Within DFT-r2SCAN, an Y_Zr center (site 4 of 4) in Zr4Sr4O11 (space group P1) (site fraction 1/8) is found to have a lattice parameter a of 5.839 Å, a lattice constant b of 5.884 Å, a length of lattice vector c of 8.251 Å, an average nearest-neighbor distance at the 6-coordinate dopant site of 2.229 Å and a per-atom volume change ΔV/V0 of 1.793 %. Pd3Ge (space group Pnma) was studied in DFT-r2SCAN, where its lattice parameter a equals 5.786 Å, its lattice constant b equals 7.744 Å, its length of lattice vector c equals 5.412 Å, its ρ equals 10.73 g/cm³, its mean nearest-neighbour (NN) spacing equals 2.438 Å and its min. internuclear distance equals 2.438 Å. Within DFT-r2SCAN, Ag2Rb2SeTe (space group P-6m2) is found to have a lattice parameter a of 4.704 Å and a length of lattice vector c of 10.06 Å. Al2SnO4 (space group Ama2) was studied in DFT-HSE06, where its lattice parameter a equals 8.332 Å, its lattice constant b equals 9.422 Å and its length of lattice vector c equals 5.047 Å.